SrMoO4 (strontium molybdate) (P-4) | r2SCAN | calculated least direct gap: 4.11 eV
HgS3Te (Pnma) | HSE06 | calculated least direct gap: 1.01 eV
CuLaMgSe3 (Cmcm) | HSEsol | calculated least direct gap: 1.94 eV | density: 6.04 g/cm³ | energy above competing phases: 9 meV/atom
Ba2H5Rh (P4/nmm) | HSE06 | calculated least direct gap: 0.89 eV
Ca2Fe2O5 (dicalcium ferrite) (I-42m) | r²SCAN+U+rVV10 | calculated least direct gap: 2.92 eV
CuPbS3Y (Cmcm) | HSE06 | calculated least direct gap: 2.61 eV | density: 5.81 g/cm³ | energy above competing phases: -5 meV/atom; vs lab value: CuPbS3Y (orthorhombic): density = 5.818 g/cm³ (calculated from lattice parameters, X-ray diffraction)
LiNbO3-type FeInO3 | r²SCAN+U | calculated least direct gap: 2.76 eV
Cs3Au3SbAs (R-3m) | HSE06 | calculated least direct gap: 1.88 eV
Li4NH (lithium nitride hydride) (I41/a) | HSE06 | calculated least direct gap: 3.41 eV
Cl5CuLi4 (C2/m) | HSE06 | calculated least direct gap: 5.47 eV
F4PbRa (P4/nmm) | HSE06 | calculated least direct gap: 5.26 eV
O2RbSm (R-3m) | HSE06 (remark: 4f levels left out) | calculated least direct gap: 5.02 eV
AlOF (P21/c) | HSE06+D3 | calculated least direct gap: 7.28 eV | density: 3.29 g/cm³ | energy above competing phases: 86 meV/atom
BaCl5Tl3 (P212121) | r²SCAN+rVV10 | calculated least direct gap: 3.96 eV
calcite-type thulium borate | PBE (remark: 4f levels left out) | calculated least direct gap: 5.56 eV
CsSH (I4/m) | r²SCANh | calculated least direct gap: 4.55 eV | density: 3.50 g/cm³
KO2 (potassium superoxide) (Immm) | HSE06 | calculated least direct gap: 2.64 eV | density: 2.21 g/cm³; vs lab value: KO2 (I4/mmm): density = 2.14 g/cm³ (calculated from lattice constants, X-ray)
Hf3TeSe6 (P21/m) | HSE06 | calculated least direct gap: 0.91 eV
ReSeTe (F-43m) | HSE06 | calculated least direct gap: 1.11 eV
PSr (P-62m) | HSEsol | calculated least direct gap: 1.75 eV | density: 3.57 g/cm³ | energy above competing phases: -27 meV/atom
AgCdF5 (C2/c) | r2SCAN | calculated least direct gap: 0.46 eV
Br6CuRhTl2 (Fm-3m) | HSE06 | calculated least direct gap: 1.40 eV
KMnO2 (P21/m) | HSE06 | calculated least direct gap: 4.07 eV | density: 3.67 g/cm³
gamma-tricalcium phosphate | HSE06 | calculated least direct gap: 7.48 eV